DFT results

formula & symmetry & system & theory & remark & result \\
\hline
Cs2HgClBr3 & Immm & (1 0 0) slab, thickness t = 13.6 Å & HSE & - & calculated E_gap 2.09 eV \\
Mo2SiGe3 & Cm & - & r²SCAN & - & a 8.739 Å; unit-cell parameter b 3.289 Å; unit-cell parameter c 6.585 Å; crystal density 8.292 g/cm^3; mean distance to the closest neighbouring atom 2.631 Å; β (conventional cell) 112.1 deg \\
Sr2Cu3Ga4Ge & P-4m2 & Si at the Ga position (site 1 of 3), with 12.5% silicon & r2SCAN+SOC & - & DOS near EF (about ±0.4 eV) 0.370 states/eV per atom \\
Sr2Pt3Al4Ge & P-4m2 & In at the Ge position, substitution level 1/4 & r2SCAN+SOC & doubtful: it includes the strain energy of another functional's geometry & ΔE_sub 0.21 eV \\
Ir2AuZn3 & P4/mmm & (1 1 0) slab, thickness t = 8.7 Å & HSE & doubtful: it includes the strain energy of another functional's geometry & surface energy γ 1.61 J m⁻² \\
Ta2NbV2N5 & P3m1 & neutral antisite Nb on the Ta sublattice (site 2 of 2), calculated in a cell of 40 atoms & LDA & - & DOS near EF (about ±0.4 eV) 0.177 states/eV per atom \\
YSc2Cu & Cmcm & (1 1 0) slab, thickness t = 12.7 Å & mBEEF & - & DOS near EF (about ±0.2 eV) 1.158 states/eV per atom \\
Mg5Se4Te & I-4m2 & (1 0 0) slab, thickness t = 8.6 Å & HSE12s & doubtful: it includes the strain energy of another functional's geometry & surface energy γ 0.45 J m⁻² \\